First-principles data

Q: What does DFT-r2SCAN give for In2Sn3S7 (P21/m)?
A: The average second-order on-site IFC of In atoms is 120 N/m, the average second-order on-site IFC of Sn atoms is 86 N/m and the average second-order on-site IFC of S atoms is 98 N/m.

Task: estimate the DFT-r2SCAN result for In<sub>3</sub>O<sub>2</sub>F<sub>5</sub> (Pnma).
Answer: average second-order on-site IFC of In atoms 260 N/m, average second-order on-site IFC of O atoms 216 N/m and average second-order on-site IFC of F atoms 113 N/m

Task: estimate the DFT-r2SCAN result for Y<sub>2</sub>P<sub>4</sub>O<sub>13</sub> (C222<sub>1</sub>).
Answer: average second-order on-site IFC of Y atoms 240 N/m, average second-order on-site IFC of P atoms 1046 N/m and average second-order on-site IFC of O atoms 381 N/m

Q: What does r2SCAN+U give for BaMn2FeSi2O9 (C2)?
A: The average second-order on-site IFC of Ba atoms is 109 N/m, the average second-order on-site IFC of Mn atoms is 184 N/m, the average second-order on-site IFC of Fe atoms is 305 N/m, the average second-order on-site IFC of Si atoms is 748 N/m and the average second-order on-site IFC of O atoms is 273 N/m.

Q: What does DFT-r2SCAN give for In<sub>2</sub>CuPS<sub>2</sub> (I-4m2)?
A: The average second-order on-site IFC of Cu atoms is 47 N/m, the average second-order on-site IFC of In atoms is 147 N/m, the average second-order on-site IFC of P atoms is 177 N/m and the average second-order on-site IFC of S atoms is 132 N/m.

Q: What does DFT-r2SCAN give for CaAu2Ge2 (I4/mmm)?
A: The average second-order on-site IFC of Ca atoms is 40 N/m, the average second-order on-site IFC of Au atoms is 65 N/m and the average second-order on-site IFC of Ge atoms is 119 N/m.

Task: estimate the r2SCAN+rVV10 result for AlNaTe<sub>2</sub> (I4/mcm).
Answer: average second-order on-site IFC of Na atoms 13 N/m, average second-order on-site IFC of Al atoms 131 N/m and average second-order on-site IFC of Te atoms 95 N/m

Q: What does r2SCAN+U give for CrLaTeO<sub>6</sub> (P-31c)?
A: The average second-order on-site IFC of La atoms is 149 N/m, the average second-order on-site IFC of Cr atoms is 390 N/m, the average second-order on-site IFC of Te atoms is 740 N/m and the average second-order on-site IFC of O atoms is 225 N/m.

Q: What does r2SCAN+rVV10 give for Ag<sub>3</sub>Sm<sub>2</sub>RbSe<sub>5</sub> (Cmcm)?
A: The average second-order on-site IFC of Rb atoms is 25 N/m, the average second-order on-site IFC of Ag atoms is 52 N/m, the average second-order on-site IFC of Sm atoms is 105 N/m and the average second-order on-site IFC of Se atoms is 98 N/m.

Task: estimate the DFT-r2SCAN result for Pb2(CO3)Br2 (P4/mbm).
Answer: average second-order on-site IFC of Pb atoms 67 N/m, average second-order on-site IFC of C atoms 843 N/m, average second-order on-site IFC of O atoms 364 N/m and average second-order on-site IFC of Br atoms 36 N/m

Q: What does r2SCAN+rVV10 give for Ba<sub>6</sub>Te<sub>3</sub>SeS<sub>2</sub> (C2/m)?
A: The average second-order on-site IFC of Ba atoms is 64 N/m, the average second-order on-site IFC of Te atoms is 63 N/m, the average second-order on-site IFC of Se atoms is 57 N/m and the average second-order on-site IFC of S atoms is 50 N/m.

Q: What does DFT-r2SCAN give for γ-MoBi<sub>2</sub>O<sub>6</sub>?
A: The average second-order on-site IFC of Bi atoms is 180 N/m, the average second-order on-site IFC of Mo atoms is 746 N/m and the average second-order on-site IFC of O atoms is 198 N/m.

Q: What does DFT-r2SCAN give for WMgYNaO<sub>6</sub> (P2<sub>1</sub>)?
A: The average second-order on-site IFC of Na atoms is 56 N/m, the average second-order on-site IFC of Y atoms is 222 N/m, the average second-order on-site IFC of Mg atoms is 168 N/m, the average second-order on-site IFC of W atoms is 712 N/m and the average second-order on-site IFC of O atoms is 229 N/m.

Q: What does r2SCAN+rVV10 give for Hg3BeSe4 (I-42m)?
A: The average second-order on-site IFC of Hg atoms is 69 N/m, the average second-order on-site IFC of Be atoms is 102 N/m and the average second-order on-site IFC of Se atoms is 123 N/m.

Task: estimate the r2SCAN+U result for delafossite silver chromium dioxide (R-3m).
Answer: average second-order on-site IFC of Ag atoms 138 N/m, average second-order on-site IFC of Cr atoms 375 N/m and average second-order on-site IFC of O atoms 237 N/m

Q: What does DFT-r2SCAN give for LaTa7O19 (P-6c2)?
A: The average second-order on-site IFC of La atoms is 185 N/m, the average second-order on-site IFC of Ta atoms is 485 N/m and the average second-order on-site IFC of O atoms is 244 N/m.